First-principles data

1L phosphorene on a Pd (111) electrode by r2SCAN+rVV10 with HSE06 band edges (remark: the sheet didn't stay whole; this method failed a lab check: a barrier's change between two contacts, against spectra) → electron injection barrier 0.489 eV, hole injection barrier 1.03 eV
BP (001) covered by Li by r2SCAN with HSE06 band edges (remark: this method failed a lab check: a barrier's change between two contacts on one III–V crystal; this method failed a lab check: a barrier's change between two nitrides or other such compounds on Si or Ge) → electron injection barrier 0.718 eV, hole injection barrier 1.23 eV